Crystal, System, Functional, Potential energy change at 44.93 fs [eV], Potential energy change at 55.16 fs [eV], Potential energy change at 67.64 fs [eV]
"fluorinated (001) surface of monoclinic HfO2, 7.6 bridging F per nm², with 5.7 O per nm² subsequently replaced by 2 F each", "recoil ejection of F from the surface, individual trajectory of fluorine recoiling perpendicularly outward from 2.37 Å below the slab's highest atom, initial kinetic energy 16.62 eV, 3 F–Hf bonds to the surface, 0 K, 1.06 nm² cell", r2SCAN molecular dynamics, 9.60, 10.45, 10.40